Calculated properties

## monoclinic HfO₂ (P2₁/c, no. 14), defect pair of tantalum on the hafnium site and sulfur on the oxygen site, charge 0, spin 1/2, on the O site with 3 Hf at a mean 2.08 Å, about C1 symmetry, nucleus: Hf with 6 O at 2.04 to 2.34 Å and 1 S at 2.38 Å, 4.43 Å from the atom with the most spin
PBEsol on HSE06 geometries results
remark: hardly checked against measurements for such a metal; the isotropic part lacks core polarization
Hf-177 isotropic HFCC: 20.6 MHz
¹⁷⁷Hf dipolar HFC A_dip (A∥ = A_iso + 2A_dip): 1.04 MHz